* ZrSi5C4Ge2 (R3): DFT-PBEsol formation energy 0.1 eV atom⁻¹
* MoPtSeTe3 (P3m1): MACE-MPA-0 (machine-learned potential) (remark: doubtful: it includes the strain energy of another functional's geometry) formation energy -0.2 eV atom⁻¹
* Mn2ReCSn (P4/mmm): MACE-MPA-0 (machine-learned potential) formation energy 0.1 eV atom⁻¹
* TaBiO4 (Cmcm): DFT-PBEsol formation energy -2.4 eV atom⁻¹
* Lu4Bi3P (Pm-3m): revTPSS formation energy -0.9 eV atom⁻¹
* SnPb3Se2Te2 (Pm): DFT-r2SCAN formation energy -0.5 eV atom⁻¹
* CuAl2-type Ta2Ni: DFT-r2SCAN formation energy -0.2 eV atom⁻¹
* Sr2Zn3As2O2 (I4/mmm): revPBE (remark: doubtful: it includes the strain energy of another functional's geometry) formation energy -1.2 eV atom⁻¹
* PtPdSi (Amm2): LAK (remark: doubtful: it includes the strain energy of another functional's geometry) formation energy -0.6 eV atom⁻¹
* BaLi4La (F-43m): DFT-PBEsol formation energy 0.1 eV atom⁻¹
* Re2SSe3 (P3m1): DFT (LDA) (remark: doubtful: it includes the strain energy of another functional's geometry) formation energy -0.2 eV atom⁻¹
* Mg2CdZnO4 (P4mm): DFT-PBE (remark: doubtful: it includes the strain energy of another functional's geometry) formation energy -1.8 eV atom⁻¹
* Ba2ZrPbO6 (P4/mmm): vdW-DF-cx formation energy -2.8 eV atom⁻¹
* WMo3SeTe7 (Pm): vdW-DF2 (remark: doubtful: it includes the strain energy of another functional's geometry) formation energy 0.1 eV atom⁻¹
* Pb2SSe (P-3m1): SevenNet-l3i5 (machine-learned potential) formation energy -0.5 eV atom⁻¹
* TaMoS3Se (P3m1): DFT (LDA) formation energy -1.1 eV atom⁻¹